Calculated properties

compound & symmetry & system & method & remark & highest Γ-point phonon frequency [1/cm] \\
\hline
hexagonal Hf$_{4}$AlC$_{2}$Se & P-6m2 & - & PET-MAD-S 1.6 (machine-learned potential) & without LO-TO splitting & 584 \\
orthorhombic Ga$_{2}$AlN$_{2}$P & Imm2 & - & PET-MAD-S 1.6 (machine-learned potential) & without LO-TO splitting & 664 \\
orthorhombic Ni$_{8}$Bi$_{2}$P & Immm & - & PBEsol & without LO-TO splitting & 376 \\
trigonal MoIrCuAl$_{5}$ & P3m1 & - & PET-OMat-S (machine-learned potential) & without LO-TO splitting & 375 \\
hexagonal LaCuGe & P-6m2 & +1.5% biaxial strain in the (0001) plane & vdW-DF3-opt1 & without LO-TO splitting & 207 \\
tetragonal LaCuAuSn$_{2}$ & I-4m2 & - & HSE06 & without LO-TO splitting & 193 \\
orthorhombic TaVNi$_{8}$ & Pmmm & - & SevenNet-l3i5 (machine-learned potential) & without LO-TO splitting & 258 \\
tetragonal Gd$_{3}$O$_{2}$F$_{4}$ & I4/mmm & - & r2SCAN & without LO-TO splitting & 521 \\
VPd5Si & P4/mmm & - & PBEsol & without LO-TO splitting & 374 \\
rhombohedral Hf$_{2}$Zr$_{5}$C$_{3}$N$_{4}$ & R3m & - & PET-OMat-S (machine-learned potential) & without LO-TO splitting & 644 \\
rhombohedral Sc$_{6}$MoO$_{12}$ & R-3 & - & PET-OMAD-S (machine-learned potential) & without LO-TO splitting & 798 \\
monoclinic Ni$_{2}$F$_{5}$ & C2/c & - & PET-OMat-S (machine-learned potential) & without LO-TO splitting & 480 \\